Simulation summary

α-yttrium trialuminide, Vac_Al^{0}, calculated in a cell of 24 atoms by LAK -> density of states within about 0.4 eV of the Fermi energy 0.367 states/eV per atom